Computed values

Calculations on YCdAsSe (space group P3m1) with DD-r2SCANH with spin-orbit coupling yield a calculated E_gap of 1.80 eV.
With DFT (r2SCAN), we obtain for NaPuO₃ (space group Pnma) a calculated E_gap of 0.63 eV.